- antifluorite Mg2Sn (Fm-3m): r²SCAN E_form -0.3 eV/atom; vs experiment: formation enthalpy -76.57 kJ/mol, or -0.2645 eV/atom (antifluorite, 300 K)